Simulation summary

- K2NbOBr5 (P2), no spin: r²SCAN+rVV10 computed band gap 1.20 eV
- CuAlGeS4 (I-4): rev-vdW-DF2 computed band gap 1.63 eV